Q: What does PBE give for monoclinic V11FeB8 in #10?
A: The volume is 9.8 Å³/atom.

Q: What does PBE give for PtInAl in F-43m (+2.4% biaxial strain in the (001) plane)?
A: The volume is 20.5 Å³/atom.